First-principles data

Hg₂S₂Te₃Zn₃ (Imm2), (010)-oriented surface, 4.2 Å film; PBEsol; surface energy σ 0.2 J m-2
BaPbHf₂O₆ (barium lead hafnium oxide) (Pmm2), N incorporated on the O sublattice (NO) (site 4 of 4), 8.33% N; HSEsol; calculated largest gap near EF 1.852 eV; calculated gap between the highest occupied and lowest unoccupied levels 0.792 eV; total magnetic moment per cell 1 μB; maximum atom-resolved spin moment 0.536 μB
Ge₃Sc₂Te₆ (Cm); r²SCAN+rVV10; density of states N(E) averaged over approximately EF ± 0.4 eV 0.199 states/eV per atom
Ti4InGeN2 (P-6m2), O substituting for N, 1 in 8; PBEsol; substitution energy E_sub -0.9 eV
Au₂In₂BiSb (gold indium bismuth antimonide) (P4̄m2), neutral vacancy on the In sublattice (VIn) (site 1 of 2), 24-atom cell, from the pure elements; PBEsol; ΔEf 1.1 eV
BaCaMnTe₃ (barium calcium manganese telluride) (Cmcm), Bi incorporated on the Te sublattice (BiTe) (6-fold site), 1 in 18; r2SCAN (remark: not the ground state); total magnetic moment per cell 29 μB; maximum atom-resolved spin moment 4.457 μB
MnO₈SbSn₂ (Cmmm), neutral antisite Sb on the Sn sublattice (SbSn), 24-atom cell; PBEsol; density of states N(E) averaged over approximately EF ± 0.4 eV 0.163 states/eV per atom; spin polarization P close to the Fermi level 79.78 %; total magnetic moment per cell 8.762 μB; maximum atom-resolved spin moment 3.671 μB
SrCu₂O₃ (strontium copper oxide) (Cmmm), Li incorporated on the Cu sublattice (LiCu), 1 in 12; PBEsol; substitution energy E_sub -2.1 eV